Computed values

Calculations on CsBa₂CoO₄ (#63) with HSE yield a largest absolute integrated magnetization in any Co atomic sphere of 2.79 Bohr magnetons and a largest absolute integrated magnetization in any O atomic sphere of 0.27 Bohr magnetons.
With HSE, we obtain for AgMn5Cl12 (C2/m) a largest absolute integrated magnetization in any Mn atomic sphere of 4.50 Bohr magnetons, a largest absolute integrated magnetization in any Ag atomic sphere of 0.41 Bohr magnetons and a largest absolute integrated magnetization in any Cl atomic sphere of 0.19 Bohr magnetons.
With HSE, we obtain for CoIn2GeO6 (R3) a largest absolute integrated magnetization in any Co atomic sphere of 2.60 Bohr magnetons.
Calculations on AcTcO4Br (C2/m) with HSE yield a largest absolute integrated magnetization in any Tc atomic sphere of 0.42 Bohr magnetons.
With HSE, we obtain for Ag2Br3 (C2/m) a largest absolute integrated magnetization in any Ag atomic sphere of 0.24 Bohr magnetons and a largest absolute integrated magnetization in any Br atomic sphere of 0.11 Bohr magnetons.
Calculations on CsYCuBr₆ (#1) with HSE yield a largest absolute integrated magnetization in any Cu atomic sphere of 0.57 Bohr magnetons.
Calculations on TlLa2NiO6 (P21/c) with HSE yield a largest absolute integrated magnetization in any Ni atomic sphere of 0.96 Bohr magnetons.
Calculations on SrAmVO₄ (#107) with HSE yield a largest absolute integrated magnetization in any Am atomic sphere of 5.48 Bohr magnetons and a largest absolute integrated magnetization in any V atomic sphere of 1.43 Bohr magnetons.